{"formula": "sodalite-type Sr4Al6WO16", "sg": "I-43m, cubic", "xc": "r²SCAN + spin-orbit coupling", "band gap Eg including spin-orbit coupling (r2SCAN) [eV]": 4.17}